With r2SCAN+rVV10, we obtain for Bi$_{2}$In$_{2}$Se$_{5}$ (P3m1) (element: Se) a surface selenium vacancy formation energy of 1.05 eV.